Simulation summary

orthorhombic Al4NP2As in Pmm2, #25, neutral vacant phosphorus site (VP) (site 2 of 2), simulation box of 32 atoms; PBEsol+D3; total spin magnetic moment of the cell: 0.993 μB; largest atomic spin magnetic moment: 0.037 μB
rhombohedral SrPdF6 in R-3, #148, neutral hydrogen interstitial (H_i), simulation box of 32 atoms; r²SCAN; total spin magnetic moment of the cell: 1 μB; largest atomic spin magnetic moment: 0.652 μB
monoclinic TiVCl6 in C2/m, #12, nickel at the vanadium position (Ni_V), sublattice concentration 1/4; optPBE-vdW (remark: doubtful: the run may have ended in a false, metastable or unconverged electronic or spin state); total spin magnetic moment of the cell: 3 μB; largest atomic spin magnetic moment: 2.163 μB
TeO3 in R-3c, Ca substituting for Te, 1 in 8; PBEsol+SOC; total spin magnetic moment of the cell: 4 μB; largest atomic spin magnetic moment: 0.362 μB; maximum on-site orbital magnetic moment (absolute value): 0.002 μB